Crystal; Space group; System; Functional; Remark; Result
ilmenite-type MgGeO₃; -; Nb dopant on a Ge site (Nb_Ge), 1 out of 8; GGA-PBEsol; -; "net μ_spin per cell 0.926 Bohr magnetons; highest spin magnetic moment among all atomic sites 0.574 Bohr magnetons"
SiTe; P-3m1; two-dimensional (2D) nanosheet, 1 monolayer; rVV10; -; valence band maximum below the vacuum level 4.1 eV
MgAg2SiS4; Fmm2; -; HSE06; -; V/N 22 Å³/atom
Hg₃As₂Cl₂; P-1; P dopant on an As site (P_As), 1 out of 10; TPSSh; -; "computed widest DOS gap near the Fermi level EF 1.534 eV; computed energy gap between occupied and unoccupied states 1.534 eV"
TiMoReS₆; -; neutral Mo-on-S antisite defect (Mo_S) (next to 1 Re and 2 Ti) in a sheet, 27 atoms per supercell; r2SCAN+SOC; -; DOS within ~0.4 eV of EF 0.134 states/eV per atom
MoCu; P4/mmm; -; PBEsol+DMFT; -; computed bandgap 0.0 eV
Ta₂Mo₅; R-3m; (10-11) face, slab thickness = 7.6 Å; GGA-PBEsol; -; DOS within ~0.2 eV of EF 0.952 states/eV per atom
Sc₆SbSe₅; C2/m; Te dopant on a Se site (Te_Se) (site 1 of 3), 1 out of 20; r²SCAN; -; substitution energy 1.2 eV
LaAuSi; P6₃/mmc; neutral La interstitial (Laᵢ), 24-site supercell, all Δμ = 0 relative to the elemental phases; PET-OMAD-S (machine-learned potential); -; formation enthalpy 1.2 eV
AsP; R-3m; two-dimensional (2D) nanosheet, N = 3 layers; BEEF-vdW; -; cleavage energy Ecl 0.2 J m⁻²
CdMn₂Br₆; -; Se dopant on a Br site (Se_Br) in a sheet, 1 out of 24; GAM; -; valence band maximum below the vacuum level 5.9 eV
Y₂AuCuSi₂; P-6m2; Pt dopant on a Cu site (Pt_Cu), 1 out of 4; LDA; doubtful: it includes the strain energy of another functional's geometry; substitution energy -1.5 eV
InGaSSe; C2/m; Al substituting for Ga, 1 in 6; PET-OMat-S (machine-learned potential); doubtful: it includes the strain energy of another functional's geometry; substitution energy -0.6 eV
V₆CrGe; Pm-3; neutral vanadium-on-Cr antisite defect, 32 atoms per supercell; GGA-PBEsol; -; DOS within ~0.4 eV of EF 0.943 states/eV per atom
Zr3GeO; Cmcm; (110) surface, 10.1 Å film; GGA-PBEsol; -; DOS within ~0.2 eV of EF 0.729 states/eV per atom
SrPtGa; P-6m2; Si substituting for Ga, 1 in 8; r²SCAN; doubtful; substitution energy -0.2 eV
TiNb; I4/mmm; (110) face, slab thickness = 14.7 Å; vdW-DF2; -; DOS within ~0.2 eV of EF 1.648 states/eV per atom
1T'-TaTe2; C2/m; Sn substituting for Te (site 1 of 3), 2.78% Sn; r2SCAN+D3(BJ); -; DOS within ~0.4 eV of EF 0.390 states/eV per atom
SnTaNbO₆; Cm; neutral vacant O site (Va_O) (site 4 of 6), 27-site supercell, all Δμ = 0 relative to the elemental phases; MACE-MPA-0 (machine-learned potential); -; formation enthalpy 4.6 eV
IrMnO₄; I4₁md; -; HSE06; doubtful: the run may have ended in a false, metastable or unconverged electronic or spin state; "computed energy gap between occupied and unoccupied states 0.113 eV; highest spin magnetic moment among all atomic sites 2.969 Bohr magnetons"
LaNiO₆I; P312; (11-20) face, slab thickness = 10.4 Å; LDA; -; valence band maximum below the vacuum level 5.8 eV
Mg₂Cd₃S₄Se; R3m; (11-20) face, slab thickness = 6.2 Å; r²SCAN; -; surface energy σ 0.5 J m⁻²
VSe₂; -; I dopant on a Se site (I_Se) in a sheet, 1 out of 24; HISS; -; "computed widest DOS gap near the Fermi level EF 1.152 eV; computed energy gap between occupied and unoccupied states 1.152 eV; net μ_spin per cell 13 Bohr magnetons; highest spin magnetic moment among all atomic sites 1.590 Bohr magnetons"
In₂SnGeO₇; Cm; -; GGA-PBEsol; -; formation energy per atom -1.7 eV per atom